Simulation summary

Li2ScPuO6 (R3) by r²SCAN shifted to the HSE06 gap => refractive index for 589 nm light polarised normal to the c axis 2.42, refractive index at 589 nm for light polarized along c 2.45
orthorhombic SrI₂ (Pnma) by r²SCAN+rVV10 => average QTAIM atomic volume of Sr 20.7 Å3, average QTAIM atomic volume of I 52.0 Å3
Na3FeIn2O6 (C2/m) by r²SCAN+U shifted to the HSE06 gap => energy at which direct absorption first reaches 1 per micrometre 3.84 eV, theoretical optical absorption onset relative to E_g 0.25 eV, energy at which direct absorption first reaches 10 per micrometre 4.42 eV, direct-transition absorption coefficient α(589 nm) 0.00 per μm, ideal PCE at 0.5 μm absorber thickness (direct transitions only) 0.2 %
monoclinic Ac₂LaCs₃S₆ (C2/m) by r²SCAN+rVV10 => heat of formation -2.19 eV per atom
Ca2Pd4ZnGe3 (P-4m2) by r2SCAN => plasma frequency 5.05 eV, Fermi-surface rms average of v_F 6.24 ×10⁵ m/s, resistivity–mean free path product (ρλ) 12.5 ×10⁻¹⁶ Ω m², smallest intraband plasma frequency 4.29 eV, plasma frequency along the direction where it is highest 5.39 eV, best-axis ρλ 10.5 ×10⁻¹⁶ Ω m²
Li2HgS2 (C2/m) by r²SCAN + SOC => r2SCAN E_g w/ SOC 2.75 eV
orthorhombic PdPS (Pca2₁) by r2SCAN => V/N 16.7 Å^3/atom
triclinic Ba₂Se₃O₈ (P1̄) by r2SCAN => elastic constant C24 1.8 GPa, elastic constant C25 -1.6 GPa, elastic constant C26 0.0 GPa, elastic constant C34 -1.8 GPa, elastic constant C35 -4.3 GPa, elastic constant C36 3.1 GPa
Ni2Se (Cmcm) by r²SCAN+rVV10 => heat of formation -0.18 eV per atom
rhombohedral Cu₂SrLi₂As₂ (R3̄m) by r2SCAN => reflectivity at 450 nm 38 %, reflectivity at 550 nm 38 %, reflectivity at 633 nm 38 %, reflectivity at 650 nm 38 %
tetragonal IrNi₁₅Ge₄ (P4/mmm) by r2SCAN => V/N 11.2 Å^3/atom
orthorhombic Ta₂RuO₇F (Cmmm) by r2SCAN => elastic constant C11 409 GPa, elastic constant C12 177 GPa, elastic constant C13 77.6 GPa, elastic constant C22 490 GPa, elastic constant C23 54.9 GPa, elastic constant C33 655 GPa
ZnIn2Se2S2 (P1) by r²SCAN+rVV10 => mean net atomic charge of Zn from Bader analysis 0.87 e, mean net atomic charge of In from Bader analysis 1.23 e, mean net atomic charge of Se from Bader analysis -0.75 e, mean net atomic charge of S from Bader analysis -0.91 e
triclinic C₁₄H₁₃CoNO₇ (P1̄) by r²SCAN+rVV10 => μ_Co 2.59 μ_B
cubic Mn₄ZrSc (F4̄3m) by r2SCAN => mean net atomic charge of Sc from Bader analysis 1.45 e, mean net atomic charge of Zr from Bader analysis 1.15 e, mean net atomic charge of Mn from Bader analysis -0.65 e
monoclinic Pa₂CeNa₂Se₆ (C2/m) by r²SCAN+rVV10 => V/N 28.9 Å^3/atom
orthorhombic InCuS₂ (Pna2₁) by r2SCAN => pressure derivative of the band gap 38.3 meV/GPa, theoretical band gap volume deformation potential -2.79 eV, theoretical direct-gap volume deformation potential a_V -2.79 eV, bulk modulus (K) 72.7 GPa; vs expt.: InCuS2 (chalcopyrite, I-42d): bulk modulus 71.1 GPa
orthorhombic GaInSe₃ (Cmc2₁) by r²SCAN+rVV10 => d_NN(Ga–Se) 2.37 Å, d_NN(In–Se) 2.68 Å
shandite In₂Co₃S₂ by r2SCAN => imaginary part of the interband dielectric function at 3 eV 11, imaginary part of the interband dielectric function at 5 eV 7.5
triclinic C₁₆H₃₂CoN₂O₁₆P₄ (P1̄) by r²SCAN+rVV10 => main component V_zz of the EFG tensor at N 2.34 ×10²¹ V/m², asymmetry parameter of the electric field gradient at N 0.17, unsigned quadrupole coupling constant (QCC) of N 1.16 MHz, highest pure quadrupole resonance frequency of nitrogen 0.919 MHz, main component V_zz of the EFG tensor at Co 10.1 ×10²¹ V/m², asymmetry parameter of the electric field gradient at Co 0.52
tetragonal In₄Ti₂Y (I4/mmm) by r2SCAN => heat of formation -0.39 eV per atom
orthorhombic RuNiLa₃ (Pmmn) by r2SCAN => V/N 26.1 Å^3/atom
TlAlPo2 (I4/mcm) by r²SCAN+rVV10 => effective mass of electrons 0.33 m₀
hexagonal Ni₇Ge₄ (P6̄m2) by r2SCAN => reflectivity at 450 nm 41 %, reflectivity at 550 nm 46 %, reflectivity at 633 nm 50 %, reflectivity at 650 nm 52 %